Task: estimate the optB88-vdW result for arsenic at the sulfur position in ordered SnSe0.5S1.5 (#166) (1 in 12) (remark: doubtful: it includes the strain energy of another functional's geometry).
Answer: substitution energy E_sub 1.86 eV

Task: estimate the DFT-r2SCAN result for indium at the cadmium position (site 2 of 4) in ordered CdSe0.25Te0.75 (#6) (1 in 16).
Answer: substitution energy E_sub 0.90 eV

Task: estimate the MACE-MPA-0 (machine-learned potential) result for tin at the gallium position in ordered In0.75Ga0.25As (#215) (1 in 4).
Answer: substitution energy E_sub 0.87 eV

Task: estimate the PET-OMat-S (machine-learned potential) result for tin at the aluminum position in B20 PtAl (#198) (1 in 16).
Answer: substitution energy E_sub 1.80 eV

Q: What does DFT-PBE give for Sn substituting for Nb in SbNbTe4 (P2/m) (1 in 4) (remark: doubtful: it includes the strain energy of another functional's geometry)?
A: The substitution energy E_sub is 0.55 eV.

Task: estimate the MACE-MPA-0+D3(BJ) (machine-learned potential) result for germanium at the gallium position (next to 1 Ga and 3 S) in ordered GaSe0.5S0.5 (#187) (1 in 16).
Answer: substitution energy E_sub 1.16 eV

Task: estimate the PET-OMat-S (machine-learned potential) result for zinc at the germanium position in WGeSi (#107) (1 in 9).
Answer: substitution energy E_sub 0.37 eV

Q: What does PET-OMat-S+D3(BJ) (machine-learned potential) give for phosphorus at the silicon position (site 3 of 3) in BaSi2 (#62) (1 in 16)?
A: The substitution energy E_sub is -0.72 eV.

Q: What does optB88-vdW give for niobium at the tungsten position (site 1 of 4) in WSeTe (#156) (1 in 12)?
A: The substitution energy E_sub is -1.39 eV.

Task: estimate the DFT-PBE result for nitrogen at the oxygen position (site 3 of 5) in Zn2VAsO7 (#8) (1 in 21) (remark: doubtful: it includes the strain energy of another functional's geometry).
Answer: substitution energy E_sub 4.44 eV

Q: What does DFT-PBEsol give for oxygen at the nitrogen position (site 1 of 5) in Zr5HfCN5 (#156) (1 in 15)?
A: The substitution energy E_sub is -1.42 eV.

Task: estimate the PET-OMAD-S (machine-learned potential) result for antimony at the tellurium position (next to 3 Re) in ReMoS2Te2 (#156) (1 in 8) (remark: doubtful: it includes the strain energy of another functional's geometry).
Answer: substitution energy E_sub -0.36 eV

Task: estimate the PBE+D3(BJ) result for Bi substituting for Sn (site 3 of 3) in HfSn3S8 (Cm) (1 in 6) (remark: doubtful: it relaxed to a cell whose proportions differ from the given one's by over 8%).
Answer: substitution energy E_sub 1.31 eV

Q: What does DFT (LDA) give for mercury at the indium position (3-fold site) in In2NAs (#160) (1 in 14) (remark: doubtful: it includes the strain energy of another functional's geometry)?
A: The substitution energy E_sub is 0.99 eV.

Task: estimate the DFT-PBEsol result for zinc at the aluminum position (site 2 of 5) in ordered W0.5Mo0.5Al5 (#149) (1 in 30) (remark: doubtful: it includes the strain energy of another functional's geometry).
Answer: substitution energy E_sub 0.58 eV

Q: What does DFT-PBE give for palladium at the nickel position (next to 3 As and 3 Se) in Ni4As3Se5 (#146) (1 in 8) (remark: doubtful: it includes the strain energy of another functional's geometry)?
A: The substitution energy E_sub is -0.09 eV.